We ran r2SCAN molecular dynamics on the recoil ejection of Br from the surface of initially bare Si(100), with buckled dimers (p(2×2)), then modified (added Br: 6.8 per nm²) (kick along the outward normal to the Br atom, which has 1 Br-Si bond to the surface and is outermost, 1.18 nm² cell at 0 K, one trajectory after a recoil of 4.868 eV) and found that its magnetic moment within the Br's atomic spheres (at 16.15 fs) is 0.00 μB, its magnetic moment within the Br's atomic spheres (at 34.85 fs) is 0.00 μB, its magnetic moment within the Br's atomic spheres (at 53.53 fs) is 0.00 μB, its magnetic moment within the Br's atomic spheres (at 81.35 fs) is 0.00 μB and its magnetic moment within the Br's atomic spheres (at 121.1 fs) is 0.46 μB.